Ca4As2S (001) (I-42d) (a half-occupied layer of S termination above 2 Ca) was studied in r²SCAN, where its average surface energy equals 0.81 J m⁻², its occupied surface-state level above the bulk VBM equals 0.19 eV, its energy separation of unfilled surface states below the conduction-band bottom equals 0.96 eV and its average isotropic surface stress (positive = tensile) equals 0.1 N/m.
Within r²SCAN, UIrGa5 (100) (P4/mmm) (3 Ga termination above UIrGa2 and, on the other side, UIrGa2 termination above 3 Ga) is found to have an average surface energy of 1.43 J m⁻² and an average isotropic surface stress (positive = tensile) of 1.2 N/m.
Zr3Zn3N (100) (Fd-3m) (Zr termination above 2 Zn and, on the other side, 4 Zr termination above Zr) was studied in r²SCAN, where its average surface energy equals 1.99 J m⁻² and its average isotropic surface stress (positive = tensile) equals 1.5 N/m.
Within r2SCAN+rVV10, the (101) surface of Ga4SnSb2Se (I-42m) (ending in Ga over Se and, on the other side, ending in Sb over Ga and Sn) is found to have an average surface energy of 0.72 J m⁻² and an average isotropic surface stress (positive = tensile) of 1.2 N/m.
Within r²SCAN, Zr4AlC2 (021) (Cmcm) (Al termination above Zr and, on the other side, Zr termination above C) is found to have an average surface energy of 2.28 J m⁻² and an average isotropic surface stress (positive = tensile) of 2.4 N/m.
defect chalcopyrite ZnGa2Te4 (001) (a half-occupied layer of Ga termination above 2 Te) was studied in r2SCAN+rVV10, where its average surface energy equals 0.63 J m⁻², its energy separation of unfilled surface states below the conduction-band bottom equals 0.36 eV and its average isotropic surface stress (positive = tensile) equals 1.0 N/m.
The (001) surface of SbTeSe (C2/m) (ending in half a plane of Sb over Se and, on the other side, ending in half a plane of Sb over Te) was studied in r2SCAN+rVV10, where its average surface energy equals 0.44 J m⁻² and its average isotropic surface stress (positive = tensile) equals 0.6 N/m.
LaNiCuAl (10-14) (R3m) (Cu termination above LaAl and, on the other side, Ni termination above LaAl) was studied in r²SCAN, where its average surface energy equals 1.14 J m⁻² and its average isotropic surface stress (positive = tensile) equals 0.8 N/m.